{"compound": "In3Al2AsSb4(100)", "space_group": "I-4m2", "system": "thickness t = 4.5 Å", "method": "PBEsol", "ionization potential [eV]": 4.82}
{"compound": "Mg4Au3Ga", "space_group": "P4/mmm", "system": "Zn at the Ga position (Zn_Ga), 1 out of 4", "method": "r2SCAN", "substitution energy [eV]": -0.03}
{"compound": "Ga5Ge(100)", "space_group": "Cmmm", "system": "thickness t = 11.7 Å", "method": "PBEsol", "remark": "doubtful", "density of states within about 0.2 eV of the Fermi level [states/eV per atom]": 0.424}
{"compound": "Ga8P5Sb3", "space_group": "R3", "system": "neutral P vacancy (V_P) (site 1 of 3), supercell of 32 atoms", "method": "r2SCAN", "calculated gap between filled and empty levels [eV]": 0.000}
{"compound": "Ni2AgSn", "space_group": "Ama2", "system": "(100) surface, 8.8 Å film", "method": "LDA", "remark": "doubtful: it includes the strain energy of another functional's geometry", "surface energy [J/m²]": 1.33}
{"compound": "CaSnP2O8", "space_group": "C2/m", "system": "Si at the P position (Si_P), 1 out of 6", "method": "r2SCAN+D3(BJ)-ATM", "net spin moment of the cell [μB]": 1, "largest spin moment on one atom [μB]": 0.632}
{"compound": "Ca2CdSb2(010)", "space_group": "Cmc2_1", "system": "thickness t = 8.6 Å", "method": "HSE06", "mean distance to the nearest neighbour [Å]": 2.967, "distance between the film's outermost nuclei [Å]": 6.426, "shortest distance between two atoms [Å]": 2.808}
{"compound": "SrMg5In2", "space_group": "Immm", "system": "(010) surface, 13.0 Å film", "method": "TM", "remark": "doubtful: it includes the strain energy of another functional's geometry", "surface energy [J/m²]": 0.76}
{"compound": "MgNiO2", "space_group": "Pmmm", "system": "Fe substituting for Ni, 1 in 8", "method": "revPBE0", "calculated gap between filled and empty levels [eV]": 3.740, "net spin moment of the cell [μB]": 2, "largest spin moment on one atom [μB]": 3.549}
{"compound": "Sr6AlInO2", "space_group": "Fm-3m", "method": "vdW-DF-cx", "formation energy [eV per atom]": -1.44}
{"compound": "Zn2GeO4", "space_group": "I4_1/amd", "system": "In at the Ge position (In_Ge), 1 out of 4", "method": "r2SCAN", "substitution energy [eV]": 2.23}
{"compound": "Ru2Al3", "space_group": "I4/mmm", "system": "W substituting for Ru, 1 in 10", "method": "r2SCAN", "density of states within about 0.4 eV of the Fermi level [states/eV per atom]": 0.280}
{"compound": "ScSbO4(001)", "space_group": "P2_1/c", "system": "thickness t = 5.3 Å", "method": "SCAN+rVV10", "electron affinity [eV]": 4.49}
{"compound": "BaAu2GeTe4(010)", "space_group": "I222", "system": "thickness t = 4.0 Å", "method": "HSE06", "calculated smallest direct gap [eV]": 2.268}
{"compound": "Ni9In2Sb", "space_group": "P4/mmm", "system": "neutral In vacancy, 48-atom cell", "method": "PBEsol", "density of states within about 0.4 eV of the Fermi level [states/eV per atom]": 1.098, "spin polarisation near the Fermi level [%]": -21.14, "net spin moment of the cell [μB]": 5.892, "largest spin moment on one atom [μB]": 0.399}
{"compound": "CuAl2O4", "space_group": "I4_1/amd", "system": "Sn at the Cu position (Sn_Cu), 1 out of 4", "method": "PBEsol", "density of states within about 0.4 eV of the Fermi level [states/eV per atom]": 0.399, "spin polarisation near the Fermi level [%]": -46.11, "net spin moment of the cell [μB]": 1.003, "largest spin moment on one atom [μB]": 0.297}